DFT results

rhombohedral TiWNi3Al3 (R3m, no. 160)
functional: PET-OMat-S (machine-learned potential)
volume: 13 Å³/atom